DFT results

crystal & symmetry & case & experiment & theory & result \\
\hline
fcc Cu & - & - & - & PW91 & average DOS within approximately ±0.2 eV of the Fermi level 0.290 states/eV per atom; ⟨v_F⟩ 11.34 10⁵ m/s \\
tetragonal LiCoAs & P4/nmm & - & - & PBE & average DOS within approximately ±0.2 eV of the Fermi level 0.788 states/eV per atom \\
MgFeB4 & P6/mmm & (11-20) surface, 6.0 Å film & - & PBE & average DOS within approximately ±0.2 eV of the Fermi level 0.343 states/eV per atom; spin polarization P close to the Fermi level -18.74 %; largest local spin magnetic moment μ_spin 0.894 Bohr magnetons \\
Au₂Al & - & (110)-cut slab, t ≈ 9 Å, outermost Al atoms replaced with Hf & - & LDA & average DOS within approximately ±0.2 eV of the Fermi level 0.437 states/eV per atom \\
3R-TaSe₂ & - & two-dimensional crystal, 4-layer & - & LDA & average DOS within approximately ±0.2 eV of the Fermi level 0.763 states/eV per atom \\
rhombohedral Zr₂CO & R3̄m & - & - & PBE & average DOS within approximately ±0.2 eV of the Fermi level 0.298 states/eV per atom; ⟨v_F⟩ 6.549 10⁵ m/s \\
Sr2N & R-3m & (11-20) surface, 5.7 Å film & - & PBEsol & average DOS within approximately ±0.2 eV of the Fermi level 0.637 states/eV per atom \\
B1 ZrC & - & - & - & PBE & average DOS within approximately ±0.2 eV of the Fermi level 0.153 states/eV per atom; ⟨v_F⟩ 5.619 10⁵ m/s \\
rhombohedral TiNbC₂ & R3̄m & - & - & PBEsol & average DOS within approximately ±0.2 eV of the Fermi level 0.314 states/eV per atom; ⟨v_F⟩ 6.223 10⁵ m/s \\
rhombohedral Ti₃NbN₄ & R3̄m & (112̄0) slab, 6.0-Å-thick slab & - & WC & average DOS within approximately ±0.2 eV of the Fermi level 0.520 states/eV per atom \\
hexagonal NiFe & P6̄m2 & - & Fe0.5Ni0.5 (alloy, Fm-3m): ordered moment = 2.6 μB (for Fe, neutron diffraction and magnetometry) & PBE & average DOS within approximately ±0.2 eV of the Fermi level 0.807 states/eV per atom; ⟨v_F⟩ 3.456 10⁵ m/s; spin polarization P close to the Fermi level -51.87 %; largest local spin magnetic moment μ_spin 2.477 Bohr magnetons \\
orthorhombic CoNiSi₂ & Pmc2₁ & (010) slab, 17.2-Å-thick slab & - & PBE & average DOS within approximately ±0.2 eV of the Fermi level 0.416 states/eV per atom \\